Simulation summary

Compound; Space group; Case; Theory; Remark; Result
ordered Ag2GeS2Te0.5Se0.5; Cm, no. 8; -; DFT-HSE06; -; "highest zone-centre vibration of the computed cell 415.5 cm⁻¹; energy of mixing from Ag2GeS2Se and Ag2GeS2Te in the Cmc21 structure 3.037 meV/atom"
MgHf2O5; Cmcm, no. 63; -; TM; -; formation energy -3.4 eV/atom
Hf2PbGeO8; Cmm2, no. 35; -; HSE03; -; calculated smallest direct gap 2.646 eV
ordered PbSe0.5S0.25Te0.25; Cm, no. 8; +2% uniaxial deformation along [001], cell otherwise fixed; DFT-HSE06; -; lowest optical phonon at the zone centre (negative if imaginary) 21.66 cm⁻¹
NaLiSe; P4/nmm, no. 129; -; DFT-PBEsol; -; volume 20 Å³/atom
Zr3Mn3Co3SiGe2; Imm2; -; MACE-MPA-0 (machine-learned potential); -; "shear modulus (Hill average) 62.10 GPa; Young's modulus (Hill average) 163.9 GPa; highest zone-centre vibration of the computed cell 309.6 cm⁻¹; energy of mixing from ZrMnCoGe and ZrMnCoSi in the F-43m structure 2.647 meV/atom; Poisson's ratio (Hill average) 0.319; longitudinal speed of sound in a polycrystal 5.491 km/s"
Rb2H2Te; C2/c, no. 15; under biaxial strain of +0.8% in the (100) plane; PET-OMat-S (machine-learned potential); -; volume 32 Å³/atom
MnFeGa2; Fm-3m, no. 225; using the MnFeAl2 cell parameters; PET-OMat-S (machine-learned potential); without LO-TO splitting; highest zone-center phonon 262 cm-1